Calculated properties

We ran PBEsol on Na3LiH4 (Pm-3m) and found that its volume is 12.5 Å³ per atom.

We ran HSE06@PBE on Y2O3 (yttrium sesquioxide) (R-3c) and found that its calculated smallest direct gap is 6.202 eV. Experiment gives Y2O3 (Ia-3) a band gap of 5.6 eV (approximate value).

When LiBiO3 (lithium bismuthate) (R-3c) is calculated with PBE, the formation energy is -1.18 eV per atom.

When the (11-20) facet of Ga3AsSb2 (P3m1) (8.5 Å film) is calculated with PBE, the calculated band gap is 0.79 eV.

We ran LDA on Sc2AlN3 (P21/m) (remark: doubtful: the gap is so narrow that the bands may be inverted) and found that its mean electron effective mass is 0.28 electron masses.

When the (11-20) facet of AlBNAs (R3m) (4.9 Å film) is calculated with PET-OMAD-S (machine-learned potential), the surface energy is 1.28 J/m².

We ran PBEsol on a (110) thin film of PtNiZn2 (about 9 Å thick ({101} on the underlying tetragonal axes), with Cu for the outermost Ni) and found that its work function is 4.91 eV.

We ran GFN1-xTB (tight binding) on ordered Si0.25Ge0.75 (P-4m2) and found that its shear modulus (Hill average) is 36.82 GPa, its Young's modulus (Hill average) is 94.54 GPa, its energy of mixing from Ge and Si in the Fd-3m structure is -35.36 meV/atom, its Poisson's ratio (Hill average) is 0.284, its longitudinal speed of sound in a polycrystal is 5.323 km/s and its transverse speed of sound in a polycrystal is 2.924 km/s.

We ran LDA on Ti substituting for Ta in K2TaNbO6 (P4/mmm) (1 in 4) (remark: doubtful) and found that its substitution energy is 2.12 eV.

We ran LDA on a calcium dopant on a potassium site (Ca_K) in KMgP (Cmme) (under -4.5% of biaxial strain in the (110) plane (on the ordered crystal's own axes), 1 in 8) (remark: doubtful) and found that its net spin moment of the cell is 0.214 μB and its largest spin moment on one atom is 0.026 μB.

We ran PBEsol on the (001) surface of HfSnSe4 (I41/a) (6.9 Å film) and found that its surface energy is 0.47 J/m².

When a 2D sheet of skippenite (Bi2Se2Te) (R-3m) (1 layer) is calculated with PBE+D3(BJ), the cleavage energy is 0.42 J/m².

When PbHg2Zn3Se6 (Cm) is calculated with PBE, the mean distance from Hg to its 4 nearest neighbours is 2.798 Å.

When the (010) surface of RuMnO4 (Cmmm) (6.4 Å film) is calculated with optB86b-vdW (remark: doubtful), the work function is 6.57 eV.

We ran PBE0@PBE on MgZn2HgTe4 (I-42m) and found that its calculated band gap is 2.46 eV.

When the (100) facet of Ge5Si (Imm2) (6.1 Å film, hydrogen-capped) is calculated with PBE0@PBE, the electron affinity is 2.74 eV.

We ran r2SCAN on a bismuth dopant on a magnesium site (Bi_Mg) in MgIn2HfO6 (P-3m1) (1 in 4) and found that its substitution energy is 3.16 eV.

We ran PBEsol on a neutral Sn-on-Ge antisite (site 5 of 5) in SnGe7 (Amm2) (32-atom cell) and found that its density of states within about 0.4 eV of the Fermi level is 0.064 states/eV per atom.

When a tellurium dopant on a selenium site (Te_Se) in TiSnS3Se (P3m1) (1 in 4) is calculated with PBE+D3(BJ), the lattice constant a is 3.565 Å, the lattice constant c is 11.68 Å, the mean distance from the doped site to its 3 nearest neighbours is 2.803 Å and the change in volume per atom is 1.708 %.

When CoFe (C2/m) is calculated with PBE, the lattice constant a is 9.017 Å, the lattice constant b is 2.827 Å and the lattice constant c is 8.070 Å.

We ran AM05 on a neutral vacancy on the niobium sublattice (V_Nb) in ilmenite-type sodium metaniobate (40-atom cell) and found that its calculated widest gap near the Fermi level is 2.899 eV and its calculated gap between filled and empty levels is 0.064 eV. In the lab, undoped NaNbO3 (Pbcm) shows a band gap of 3.48 eV.

When NiPtPdAu (Cm) is calculated with PBE, the volume is 15.1 Å³ per atom.

We ran LDA on the (11-20) facet of ordered Mg0.5Zn0.5O (P3m1) (8.2 Å film) (remark: doubtful: it includes the strain energy of another functional's geometry) and found that its surface energy is 1.37 J/m².

When Cr substituting for V in ScNb2VB4 (Amm2) (1 in 4) is calculated with PBE, the lattice constant a is 6.208 Å, the lattice constant b is 3.299 Å, the lattice constant c is 8.712 Å, the mean distance from the doped site to its 6 nearest neighbours is 2.329 Å and the change in volume per atom is -0.490 %.

We ran PBE on a carbon dopant on a nitrogen site (C_N) (site 8 of 8) in ordered Ge0.5Si2.5N4 (Pm) (1 in 16) and found that its net spin moment of the cell is 1 μB and its largest spin moment on one atom is 0.378 μB.

When F substituting for O (next to 2 Zr) in HfZrO4 (P-4m2) (25% F) is calculated with r2SCAN (remark: doubtful), the calculated widest gap near the Fermi level is 3.707 eV.

We ran HSE06 on the (010) surface of KScBr4 (Cmmm) (5.3 Å film) and found that its electron affinity is 3.33 eV.

When a neutral N vacancy (next to 5 Hf and 1 Zr) in Hf3ZrC2N2 (Pm) (32-atom cell, from the pure elements) is calculated with PBEsol, the formation energy is 3.51 eV.

When ordered Si0.5Ge0.5O2 (C2221) is calculated with PBEsol (remark: doubtful: it includes the strain energy of another functional's geometry), the energy of mixing from GeO2 and SiO2 in the P41212 structure is 14.78 meV/atom.

We ran PBE on a neutral vacancy on the nickel sublattice (V_Ni) in β1-NiZn (32-atom cell, Ni-rich) and found that its formation energy is 0.96 eV.

We ran PBE on a 2D sheet of GeBi2Te4 (R3m) (2 layers) (remark: doubtful) and found that its work function is 4.35 eV.

When the (100) facet of ordered Zr0.5Ti0.5O2 (C2/m) (15.2 Å film) is calculated with PBEsol, the mean distance to the nearest neighbour is 1.962 Å, the distance between the film's outermost nuclei is 14.06 Å and the shortest distance between two atoms is 1.898 Å.